Calculated properties

At the MACE-MPA-0 (machine-learned potential) level, monoclinic Rb2SrSn2Te4 (rubidium strontium tin telluride) (space group #12) (remark: without LO-TO splitting) shows a highest-frequency Γ mode without LO–TO splitting of 153 cm^-1. At the PET-OMAD-S (machine-learned potential) level, monoclinic Sn2Zn3Se2Te3 (space group #12) (remark: without LO-TO splitting) shows a highest-frequency Γ mode without LO–TO splitting of 150 cm^-1. According to MACE-MPA-0 (machine-learned potential), monoclinic CrV2NbN4 (chromium vanadium niobium nitride) (space group #12) (remark: without LO-TO splitting) has a highest-frequency Γ mode without LO–TO splitting of 531 cm^-1. According to PBEsol, orthorhombic NaCa2BiO5 (sodium calcium bismuth oxide) (space group #71) (remark: without LO-TO splitting) has a highest-frequency Γ mode without LO–TO splitting of 685 cm^-1. At the PBEsol level, alpha-AlF3 (space group R-3c) (remark: without LO-TO splitting) shows a highest-frequency Γ mode without LO–TO splitting of 695 cm^-1. At the PET-OMat-S (machine-learned potential) level, orthorhombic LaCoH5 (lanthanum cobalt hydride) (space group #71) (remark: without LO-TO splitting) shows a highest-frequency Γ mode without LO–TO splitting of 1802 cm^-1. At the rVV10 level, monoclinic C8H4Cl2N2 (space group #15) (at 8 GPa) (remark: without LO-TO splitting) shows a highest-frequency Γ mode without LO–TO splitting of 3174 cm^-1. At the optPBE-vdW level, tetragonal LaVSe4 (lanthanum vanadium selenide) (space group #88) (remark: without LO-TO splitting) shows a highest-frequency Γ mode without LO–TO splitting of 343 cm^-1.